CdZn5S5Se in P3m1
functional: PET-OMat-S (machine-learned potential)
c44: 24.86 GPa
Voigt-Reuss-Hill Poisson ratio ν_VRH: 0.300
longitudinal sound speed in the polycrystalline material: 4.832 km s⁻¹
S-wave velocity of the polycrystalline material: 2.583 km s⁻¹
ΘD (elastic): 307.9 K

ordered PbS0.6Te0.4 in R-3m, #166, +0.8% biaxial strain in the (0001) plane
functional: PBEsol
orientationally averaged effective hole mass (harmonic average): 0.117 m0
strain energy: 0.799 meV per atom
avg. in-plane stress (+ = tension): 0.578 GPa

ordered Sc0.8Al0.2N in R-3m, #166, -3.6% biaxial strain in the (0001) plane
functional: PBE
volume: 10.2 Å³ per atom

BiSbTe3 in R-3m, +3% uniaxial strain along [1-100]
functional: PBE+D3(BJ)
volume: 32.8 Å³ per atom

CdI2-type SnSe2, -0.75% uniaxial strain along [1-100]
functional: HSE06@PBE
theoretical direct band gap: 1.544 eV
lab value: unstrained SnSe2 (CdI2 type, P-3m1): smallest direct gap 1.62 eV (single crystal, 300 K, forbidden direct transitions, optical absorption edge)

Si3GeN4SeO in P1, #1, P1 order with 38% unlike pairs
functional: PBEsol
ΔHf: -1.08 eV per atom

ordered KTa0.5Nb0.5S3 in Pmm2, #25
functional: PBE
ΔHf: -0.99 eV per atom

strontium titanium niobium oxide (Sr2TiNbO6) in P4/mmm, #123, +3% biaxial strain in the (001) plane
functional: PBEsol
remark: without LO-TO splitting
highest Γ-point phonon frequency: 655 cm^-1